Calculations on Ga8Cu2Ni (space group C2/m) with DFT (r2SCAN) yield a colour parameter L* of 90, a redness (a*) of -1, a b* of 2 and a chroma in the CIE L*a*b* colour space of 2.
With DFT (r2SCAN), we obtain for Al4InPt3La2 (space group P-4m2) a La 5d partial density of states at the Fermi level per eV per La atom of 0.90, a La 4f partial density of states at the Fermi level per eV per La atom of 0.083, a Pt 5d partial density of states at the Fermi level per eV per Pt atom of 0.26, an In 5s partial density of states at the Fermi level per eV per In atom of 0.022, an In 5p partial density of states at the Fermi level per eV per In atom of 0.29 and an Al 3p partial density of states at the Fermi level per eV per Al atom of 0.51.
Calculations on AgZr6O (space group P-1) with DFT (r2SCAN) yield a density of electronic states at εF of 0.85 per eV per atom.
Calculations on BaOsP2O8 (space group C2/m) with DFT (r2SCAN) yield an oxygen 2p occupation number per atom of 5.0 and an O 2p-band center vs. VBM (occupied states) of -5.05 eV.
With r2SCAN+rVV10, we obtain for C28H36N2O4S2 (space group P-1) an electron DOS effective mass of 3.4 m0, a Nc at 300 K of 1.5e+20 per cm³, a ΔE to next CB of 0.66 eV, an effective mass of holes of 4.2 m0, a m*_DOS,h of 3.9 m0 and an effective density of states in the valence band at 300 K of 1.9e+20 per cm³.
Calculations on UBa2K3S6 (space group C2/m) with r2SCAN+rVV10 yield an energy above the convex hull of 0.0 meV atom⁻¹, an E_coh of 4.56 eV per atom, a D_calc of 3.81 g/cm^3 and a formation enthalpy with spin-orbit coupling of -1.931 eV per atom.
Calculations on C13H11N3OS (space group P-1) with r2SCAN+rVV10 yield an energy offset between the first and second valence bands of 0.11 eV.
Calculations on beta-AlF3 with DFT (r2SCAN) yield a 11 component of the elastic stiffness tensor in Voigt notation of 192 GPa, a 12 component of the elastic stiffness tensor in Voigt notation of 44.4 GPa, a 13 component of the elastic stiffness tensor in Voigt notation of -23.2 GPa, a 22 component of the elastic stiffness tensor in Voigt notation of 166 GPa, a 23 component of the elastic stiffness tensor in Voigt notation of -44.5 GPa and a 33 component of the elastic stiffness tensor in Voigt notation of 159 GPa.
Calculations on AlKPo2 (space group I4/mcm) with r2SCAN shifted to the HSE06 gap+SOC yield a refractive index in the long-wavelength limit of 2.77, a high-frequency dielectric constant of 7.67, an index of refraction at 589 nm of 3.44, a birefringence in the long-wavelength limit of 0.354, a refractive-index anisotropy at 589 nm of 0.666 and an energy at which direct absorption first reaches 1 per micrometre of 1.83 eV.
Calculations on Pd12Ni3V (space group P4/mmm) with DFT (r2SCAN) yield an atomic volume of 14 Å³ per atom.
Calculations on NbZrB3 (space group Cmcm) with DFT (r2SCAN) yield a 44 component of the elastic stiffness tensor in Voigt notation of 220 GPa, a 55 component of the elastic stiffness tensor in Voigt notation of 258 GPa and a 66 component of the elastic stiffness tensor in Voigt notation of 241 GPa.
With DFT (r2SCAN), we obtain for IrNi2Ta2 (space group P4/mbm) a spectral position of the reflectivity minimum of 520 nm and a reflectance at the dip minimum of 49 %.
Calculations on L21 SnCo2Sc with r2SCAN+SOC yield a Co orbital magnetic moment (spin quantization axis along c) of 0.046 Bohr magnetons and an orbital moment μL of Co for spins parallel to the a axis of 0.053 Bohr magnetons.
Calculations on Ba4MgAg3 (space group Pmm2) with DFT (r2SCAN) yield a B0 of 20 GPa.
Calculations on RbCrW2O8 (space group P-3m1) with r2SCAN+U yield an electron effective mass in the ab plane of 2.2 m0.
Calculations on Sb (space group Im-3m) with r2SCAN+rVV10 yield an average QTAIM charge of Sb of 0.00 e.
Calculations on MoYGe3 (space group P6_3/mmc) with DFT (r2SCAN) yield a germanium 4p occupation number per atom of 2.8 and an occupied Ge 4p band center relative to the Fermi level of -3.88 eV.
With r2SCAN shifted to the HSE06 gap, we obtain for Zn3Cs2O4 (space group Ibam) a refractive index in the long-wavelength limit of 1.87, a high-frequency dielectric constant of 3.49, an index of refraction at 589 nm of 1.91, a birefringence in the long-wavelength limit of 0.039, a refractive-index anisotropy at 589 nm of 0.043 and an Abbe coefficient of 28.
With DFT (r2SCAN), we obtain for NaZnScS3O12 (space group R3c) an energy above the convex hull of 0.0 meV atom⁻¹, an E_coh of 4.72 eV per atom and a D_calc of 2.91 g/cm^3.
With DFT (r2SCAN), we obtain for Bi2O(SO4)2 (space group P-1) an average QTAIM charge of Bi of 2.14 e, an average QTAIM charge of S of 4.07 e and an average QTAIM charge of O of -1.38 e.
In the lab, Cs2Se (phase not stated) shows a cohesive energy of 2.85 eV per atom (heats of formation) and a density of 4.39 g/cm³ (pycnometric). Calculations on anticotunnite Cs2Se with r2SCAN+rVV10 yield an energy above the convex hull of 0.0 meV atom⁻¹, an E_coh of 2.74 eV per atom and a D_calc of 4.46 g/cm^3.
Calculations on Al3Ag2Ba (space group C2/m) with DFT (r2SCAN) yield a shortest Ag–Al bond length of 2.60 Å and a shortest Ba–Ag bond length of 3.49 Å.
Calculations on PdRh2Sc3 (space group P4/mmm) with DFT (r2SCAN) yield a ρλ figure of merit along the worst transport axis of 18.1 ×10⁻¹⁶ Ω m².
With DFT (r2SCAN), we obtain for In2Ag2ScYLi2 (space group P-4m2) an enthalpy of formation of -0.4 eV per atom.
With DFT (r2SCAN), we obtain for Tl2Ag3P3O12 (space group C2/c) an effective mass of electrons at an angle of 7° to the crystallographic c axis of 0.38 m0, an electron effective mass along the b axis of 0.40 m0 and an electron effective mass m* along a direction tilted 7° from the reciprocal axis a* of 0.44 m0.
With DFT (r2SCAN), we obtain for Fe5Nb2TaB2 (space group P4/mbm) an EFG Vzz (Ta) of -7.23 ×10²¹ V/m², an asymmetry parameter η of the Ta EFG tensor of 0.00, a Ta quadrupolar coupling magnitude of 555 MHz, a maximum tantalum nuclear quadrupole resonance (NQR) frequency of 119 MHz, an EFG Vzz (Nb) of 1.79 ×10²¹ V/m² and an asymmetry parameter η of the Nb EFG tensor of 0.14.
With DFT (r2SCAN), we obtain for TaBi2YO8 (space group Cmmm) a Bader volume averaged over Y sites of 12.9 Å^3, a Bader volume averaged over Bi sites of 15.2 Å^3, a Bader volume averaged over Ta sites of 9.3 Å^3 and a Bader volume averaged over O sites of 14.8 Å^3.
With DFT (r2SCAN), we obtain for Ba9Ta2N12 (space group P-1) a me* of 5.30 m0.
With r2SCAN+rVV10 shifted to the HSE06 gap, we obtain for InNaGe2Cl8 (space group P-1) an energy at which direct absorption first reaches 1 per micrometre of 3.79 eV, a calculated energy difference ΔE (absorption onset minus band gap) of 0.04 eV, an energy at which direct absorption first reaches 10 per micrometre of 3.92 eV, a direct absorption coefficient at 589 nm of 0.00 per μm and a limiting efficiency of a 0.5-micrometre-thick solar cell based on the direct absorption spectrum of 0.3 %.
Calculations on Ga2Au8Mn (space group P-1) with DFT (r2SCAN) yield a saturation magnetization of 0.28 T and a degree of spin polarisation at the Fermi energy of -6 %.
Calculations on AgPuF5 (space group C2/c) with DFT (r2SCAN) yield a size of the spin moment per plutonium atom with spin-orbit interaction included of 3.33 Bohr magnetons and a net spin magnetisation including spin-orbit coupling of 3.84 μB per formula unit.
Calculations on Ta3AgO8 (space group P2_1/c) with DFT (r2SCAN) yield a Bader volume averaged over Ag sites of 17.2 Å^3, a Bader volume averaged over Ta sites of 9.4 Å^3 and a Bader volume averaged over O sites of 13.0 Å^3.